Simulation summary

| compound | system | method | lowest optical-branch frequency at the BZ center (negative for an imaginary mode) [1/cm] |
|---|---|---|---|
| BiInPBr | atomically thin sheet, under an in-plane biaxial strain of +1% | MS2 | 59.40 |